Simulation summary

A neutral O vacancy in HfGeO4 (P4/nbm) (48-atom cell, from the pure elements) was studied in DFT (PBEsol), where its formation energy equals 4.16 eV.
Within DFT (PBEsol), a neutral K vacancy defect (VK) in tetragonal KCuH$_2$ (potassium copper hydride) (I$\bar{4}$2d, No. 122) (32-atom host supercell, chemical potentials taken from the elemental phases) is found to have a formation energy of 1.26 eV.
A neutral Zn-on-As antisite defect (ZnAs) in tetragonal GdZnAsO (P4/nmm, No. 129) (32-atom host supercell, chemical potentials taken from the elemental phases) was studied in DFT (PBEsol) (remark: doubtful), where its formation energy equals 2.13 eV.
A neutral Ag vacancy defect (VAg) in monoclinic Ag$_2$CrGaO$_4$ (silver chromium gallium oxide) (C2/m, No. 12) (32-atom host supercell, chemical potentials taken from the elemental phases) was studied in DFT-LDA (remark: doubtful: it includes the strain energy of another functional's geometry), where its formation energy equals 1.05 eV.
A neutral Cd vacancy defect (VCd) (site 2 of 2) in tetragonal Cd$_4$SnS$_5$ (cadmium tin sulfide) (I4/mmm, No. 139) (50-atom host supercell, chemical potentials taken from the elemental phases) was studied in BEEF-vdW (remark: doubtful: it includes the strain energy of another functional's geometry), where its formation energy equals 0.92 eV.
Within DFT (PBEsol), a neutral Al vacancy defect (VAl) (site 3 of 3) in monoclinic GaAl$_5$As$_6$ (gallium aluminum arsenide) (P2, No. 3) (24-atom host supercell, chemical potentials taken from the elemental phases) (remark: doubtful: it relaxed to a cell whose proportions differ from the given one's by over 8%) is found to have a formation energy of 3.78 eV.
A neutral Cl vacancy (site 1 of 2) in RuCl2Br (Cc) (32-atom cell, from the pure elements) was studied in HSE06+D3(BJ) (remark: doubtful: it includes the strain energy of another functional's geometry), where its formation energy equals 2.27 eV.
Within DFT (PBEsol), a neutral Cd vacancy defect (VCd) in orthorhombic Cs$_2$CdS$_2$ (cesium cadmium sulfide) (Ibam, No. 72) (50-atom host supercell, chemical potentials taken from the elemental phases) is found to have a formation energy of 3.62 eV.
A neutral S vacancy defect (VS) (6-fold site) in a sheet of CaBi$_2$S$_4$ (calcium bismuth sulfide) (28-atom host supercell, chemical potentials taken from the elemental phases) was studied in PET-OMat-S (machine-learned potential), where its formation energy equals 2.77 eV.
A neutral Y vacancy defect (VY) in orthorhombic SrYAgSTe$_2$ (Cmcm, No. 63) (36-atom host supercell, chemical potentials taken from the elemental phases) was studied in r2SCAN meta-GGA (remark: doubtful: the cell, or its vacuum, may be too small for this result), where its formation energy equals 6.48 eV.
A neutral Al vacancy defect (VAl) (site 1 of 2) in hexagonal Ag-Al compound Ag$_2$Al (P$\bar{6}$2m, No. 189) (27-atom supercell, Al-rich conditions) was studied in HSE06 hybrid DFT (remark: doubtful: it includes the strain energy of another functional's geometry), where its formation energy equals 0.30 eV.
A neutral Ca-on-La antisite defect (CaLa) in tetragonal Ba-Ca-La-Ni compound BaCa$_2$LaNi (P4/mmm, No. 123) (30-atom host supercell, chemical potentials taken from the elemental phases) was studied in r2SCAN+SOC, where its formation energy equals 0.33 eV.